First-principles data

With r²SCAN, we obtain for a neutral N vacancy in Th3AsN3 (P42/mnm) (N-rich) an E_f of 3.99 eV.